First-principles data

With DFT (r2SCAN), we obtain for Co substituting for Si at the (131) twin boundary in C54 TiSi2 (1.37 solutes/nm², a < b < c setting) a shortest Co–Si interatomic distance of 2.32 Å, a shortest Co–Ti interatomic distance of 2.46 Å, a Co solute Bader net charge of -0.69 e and a grain boundary expansion relative to the clean boundary, measured along the boundary normal of -0.06 Å.